First-principles data

SOGGA11 predicts that a neutral Pd vacancy (4-fold site) in Pd3ZnO6 (Cmmm) (40-atom cell, from the pure elements) (remark: doubtful: it includes the strain energy of another functional's geometry) has an energy of formation of 2.32 eV.